Simulation summary

According to GGA-PBEsol, TaRe2 (space group I4/mmm, #139) has a density of 19.70 g/cm³, a mean distance to the nearest neighbour of 2.718 Å, a lattice constant a of 3.150 Å, a lattice constant c of 9.398 Å and a mean distance from the Re site to its 8 nearest neighbours of 2.726 Å.
According to GGA-PBE, diamond-cubic Ge (space group Fd-3m) has a density of 5.053 g/cm³, a mean distance to the nearest neighbour of 2.494 Å, a lattice constant a of 5.759 Å and a mean distance from the Ge site to its 4 nearest neighbours of 2.494 Å. Measurements on it find a density of 5.32 g/cm³ (diamond, 298 K) and a = 5.657 Å (fcc lattice).